First-principles data

Hf4ZrS9Te (No. 156), -1.5% strain applied along the [11-20] axis | r2SCAN+D3(BJ) (remark: without LO-TO splitting) | ω_max(Γ) 355 1/cm